Ag2HgTeI2 (Cmc2_1); HSE06 with spin-orbit coupling; valley splitting at the valence band maximum (HSE06) 0.000 meV; difference between the minimum direct gap and the fundamental gap (HSE06+SOC) 0.07 eV